Simulation summary

According to r2SCAN meta-GGA, a native Na interstitial in sodium tungsten molybdenum oxide (Na16W5Mo3O32) [P-43m] has a binding energy of one added Na atom of -1.97 eV, a voltage for one added Na atom of -1.97 V, a volume that one added Na atom takes up of 20.9 Å³, a change of the cell's net moment with one Na atom added of 1 μB and a voltage at which the first Na enters of -1.97 V.